NaTl (space group Cmcm), DFT structure at the r2SCAN level, a axis longest and c shortest by LAK + Boltzmann transport with a constant relaxation time (remark: the same calculation in r2SCAN missed its lab check on Hall coefficients for a constant mean free path; a component's sign depends on the scattering that is assumed; so anisotropic that a polycrystal's value can lie far from the mean) → ordinary weak-field Hall coefficient at 295 K (negative if electron-like) (field along a) -1.75 ×10⁻¹⁰ m³/C, ordinary weak-field Hall coefficient at 295 K (negative if electron-like) (field along b) -5.31 ×10⁻¹⁰ m³/C, ordinary weak-field Hall coefficient at 295 K (negative if electron-like) (field along c) -0.606 ×10⁻¹⁰ m³/C, ordinary weak-field Hall coefficient at 295 K (negative if electron-like) (averaged over directions) -2.56 ×10⁻¹⁰ m³/C
selenium atom replacing sulfur in a free-standing 1T-PtS2 monolayer by rev-vdW-DF2 (remark: not checked against measurements) → formation energy when neutral (from solid Se and α-S) 0.10 eV
the gas-phase dissociative electron attachment e⁻ + MeOCH2CH2OMe → CH3OCHCH2OCH3 + H⁻, parent molecule: 1,2-dimethoxyethane by ωB97M-V//ωB97X-D3(BJ) (remark: not checked against measurements) → thermochemical threshold energy at 0 K 3.21 eV
Ti atom adsorbed on Si-terminated C54-TiSi2(111), top atoms shifted to the lowest form found in the cut's own cell, with a the shortest axis and c the longest by r2SCAN meta-GGA (remark: not checked against measurements) → effective formation energy (against the bulk, stoichiometric crystal at 300 °C) 0.71 eV